Simulation summary

rhombohedral AsIn₂N (space group R3m, No. 160), -0.5% (11-20) biaxial strain
functional: GGA-PBE
cell volume per atom: 22.2 Å³ per atom

CaMgCl4 (space group C2/m), C2/m order with 67% unlike pairs
functional: r²SCAN+rVV10
cell volume per atom: 24.8 Å³ per atom

O₂PbSn, 2D form, uniaxial ΔL/L_0 = +0.5% along the in-plane direction orthogonal to a shortest lattice vector
functional: HSE
ionization energy: 5.17 eV

tetragonal GeO₈SiZr₂ (space group I-4, No. 82), +2% (100) biaxial strain
functional: GGA-PBE
unit cell dimension c: 10.88 Å
density: 5.333 g/cm³
average nearest-neighbor distance ⟨d_NN⟩: 1.805 Å
shortest center-to-vertex distance in the Zr coordination polyhedron: 2.117 Å
maximum first-shell bond length around zirconium: 2.427 Å
lattice strain perpendicular to the (100) planes: -1.621 %